{"compound": "SiH3SiHSiH2* → SiH3SiH* + SiH2* on Co/Si-terminated CoSi2(110)", "method": "harmonic transition-state theory on rev-vdW-DF2", "remark": "this method missed its lab check on barriers; the saddle has no imaginary mode on a rigid slab; the barrier may be too low, as DFT didn't follow the whole path", "200 °C forward rate constant, log10(k/s⁻¹)": 10.4, "300 °C forward rate constant, log10(k/s⁻¹)": 10.9, "400 °C forward rate constant, log10(k/s⁻¹)": 11.2, "log10 of the reverse rate constant in s⁻¹ at 300 °C, per site at unit coverages": 5.5}
{"compound": "surface reaction of adsorbed WO2Cl2 with adsorbed H, giving adsorbed WO2Cl and HCl, on Si-terminated tetragonal WSi2(112) carrying 7.2 pre-adsorbed H per nm²", "system": "1.24 nm² cell", "method": "harmonic transition-state theory on optB88-vdW//rev-vdW-DF2", "remark": "the same calculation in rev-vdW-DF2 missed its lab check on clean surfaces' barriers; the layer rearranges into a higher form than its reference, and a lower one may exist; may be too fast, as any rise to the separated fragments isn't counted", "log10 of the forward rate constant in s⁻¹ at 200 °C, per site at unit coverages": -4.2, "log10 of the forward rate constant in s⁻¹ at 300 °C, per site at unit coverages": -1.0, "log10 of the forward rate constant in s⁻¹ at 400 °C, per site at unit coverages": 1.2}
{"compound": "reaction AlI3* → AlI2* + I* on Al-terminated Al3Ti(110) precovered with 6.4 I per nm²", "system": "1.4 nm² cell", "method": "harmonic transition-state theory on r2SCAN+rVV10//rev-vdW-DF2", "remark": "the same calculation in rev-vdW-DF2 missed its lab check on clean surfaces' barriers; the layer rearranges into a higher form than its reference, and a lower one may exist; an adsorbed state may be short-lived; it may split as it lands; the layer has a lower arrangement that the search missed; the surface itself rearranges; only an estimate, as no saddle converged; may be too fast, as any rise to the separated fragments isn't counted; the reactant is unbound in this method, so this means little", "200 °C forward rate constant, log10(k/s⁻¹)": 4.2, "300 °C forward rate constant, log10(k/s⁻¹)": 5.6, "400 °C forward rate constant, log10(k/s⁻¹)": 6.6}
{"compound": "the reaction N2H4* → 2 NH2* on Ir(211) precovered with 9.1 NH per nm²", "system": "1.09 nm² cell", "method": "harmonic transition-state theory on r2SCAN+rVV10//rev-vdW-DF2", "remark": "the same calculation in rev-vdW-DF2 missed its lab check on clean surfaces' barriers; the barrier may be too high, as the path starts above the reactants' lowest state; the saddle has no imaginary mode on a rigid slab; the layer rearranges into a higher form than its reference, and a lower one may exist; the barrier may be too low, as DFT didn't follow the whole path", "200 °C forward rate constant, log10(k/s⁻¹)": 1.7, "300 °C forward rate constant, log10(k/s⁻¹)": 3.7, "400 °C forward rate constant, log10(k/s⁻¹)": 5.0}